r2SCAN+rVV10 predicts that CaIn$_2$O$_4$ (Fd$\bar{3}$m, cubic) (-3.6% isotropic strain within the (001) plane) has an atomic volume of 13.8 Å3/atom.